DFT results

theta-aluminum oxide, Hf$_{\mathrm{Al}}$-F$_{\mathrm{O}}$ associate, charge -1, spin 1/2, on the O site with 3 Al at a mean 1.83 Å and the Al site with 6 O at a mean 1.93 Å, about C1 symmetry, nucleus: O with 3 Al at 1.79 to 2.03 Å and 1 Hf at 2.19 Å, 2.19 Å from the atom with the most spin
functional: DD-PBE0 on HSE06 geometries
isotropic ¹⁷O hyperfine constant A$_{iso}$: -17.3 MHz
anisotropic ¹⁷O hyperfine coupling constant b (A∥ = a + 2b): -6.79 MHz
¹⁷O quadrupolar coupling constant C$_{Q}$: 1.99 MHz
N↑ − N↓ in the atom's Voronoi cell: 0.057 electrons

MgO (magnesium oxide), point defect Ga$_{\mathrm{Mg}}$, charge 0, spin 1/2, about Oh symmetry, nucleus: O with 6 Mg at 2.10 to 2.11 Å, 4.71 Å from the atom with the most spin, mean of 24 alike
functional: r2SCAN on HSE06 geometries
remark: this charge is never the stable one; in a test radical the isotropic part was over 25% off the all-electron value
isotropic ¹⁷O hyperfine constant A$_{iso}$: -6.15 MHz
anisotropic ¹⁷O hyperfine coupling constant b (A∥ = a + 2b): -0.22 MHz

monoclinic zirconium dioxide (P2$_{1}$/c, #14), point defect In$_{\mathrm{Zr}}$, charge +1, spin 1, about C1 symmetry, nucleus: O with 3 Zr at 2.10 to 2.17 Å and 1 O at 2.32 Å, 5.07 Å from the atom with the most spin
functional: r2SCAN on HSE06 geometries
remark: a lower, rearranged state exists; in a test radical the isotropic part was over 25% off the all-electron value
isotropic ¹⁷O hyperfine constant A$_{iso}$: -29.9 MHz
anisotropic ¹⁷O hyperfine coupling constant b (A∥ = a + 2b): -24.5 MHz

ferroelectric orthorhombic hafnia, point defect Lu$_{\mathrm{Hf}}$, charge +1, spin 1, about C1 symmetry, nucleus: O with 2 Hf at 2.12 to 2.16 Å, 1 Lu at 2.35 Å and 1 O at 2.36 Å, with the most spin
functional: r2SCAN on HSE06 geometries
remark: a lower, rearranged state exists; the electron may be partly the host's own; in a test radical the isotropic part was over 25% off the all-electron value
isotropic ¹⁷O hyperfine constant A$_{iso}$: -38.0 MHz
anisotropic ¹⁷O hyperfine coupling constant b (A∥ = a + 2b): -42.9 MHz